First-principles data

Zn at the Σ3 (111)[1-10] symmetric tilt grain boundary in bcc Mo, substituting for Mo, 5.82 solute atoms per nm² by PBEsol + Landauer transport (remark: the same calculation in r2SCAN missed its lab check on pure metals' clean boundaries; the solute changed the boundary's structure; the functionals differ widely on the added resistance; may not be converged; the boundary changed form in its last relaxation) → ΔγGB (specific resistance change from the clean GB) 0.010 fΩ m², area-specific resistance 0.783 fΩ m², mean electron reflection probability 49.4 %, conductance per area from the Landauer formula 0.6316 ×10¹⁵ S/m²
O at the Σ11 (113)[1-10] symmetric tilt grain boundary in fcc Cu, solute in interstitial positions, 3.14 per nm² of boundary area by LAK + Landauer transport (remark: the same calculation in r2SCAN missed its lab check on pure metals' clean boundaries; may not be converged) → ΔγGB (specific resistance change from the clean GB) 0.297 fΩ m², area-specific resistance 0.364 fΩ m², mean electron reflection probability 29.2 %, conductance per area from the Landauer formula 0.8009 ×10¹⁵ S/m²
Sc solute at the (11-21)[1-100] STGB in hcp Ru, substitutional at Ru site, 4.77 solute atoms/nm² by LAK + Landauer transport (remark: the same calculation in r2SCAN missed its lab check on pure metals' clean boundaries; may not be converged) → ΔγGB (specific resistance change from the clean GB) 0.29 fΩ m², area-specific resistance 0.687 fΩ m², mean electron reflection probability 52.0 %, conductance per area from the Landauer formula 0.7558 ×10¹⁵ S/m²
interstitial C at the Σ3 (112)[1-10] symmetric tilt grain boundary in L12 Al3Sc, number of solute atoms per unit GB area = 1.22 nm⁻² by PBEsol + Landauer transport (remark: the same calculation in r2SCAN missed its lab check on pure metals' clean boundaries; may not be converged) → ΔγGB (specific resistance change from the clean GB) 0.12 fΩ m², area-specific resistance 1.86 fΩ m², mean electron reflection probability 51.2 %, conductance per area from the Landauer formula 0.2755 ×10¹⁵ S/m²